First-principles data

* NiFe (R-3m, #166): r²SCAN mean density of states in a window of roughly ±0.2 eV centred on E_F 0.824 states/eV per atom, ⟨v_F⟩ 3.897 10⁵ m/s, spin polarization around the Fermi energy -67.72 %, largest on-site spin moment 2.781 μ_B; vs experiment: Fe0.5Ni0.5 (alloy, Fm-3m): ordered moment 2.54 μB (single crystal, for Fe, 300 K, disordered, neutron scattering)
* TiCo2Al (P4/mmm): GGA-PBEsol mean density of states in a window of roughly ±0.2 eV centred on E_F 0.697 states/eV per atom, ⟨v_F⟩ 2.809 10⁵ m/s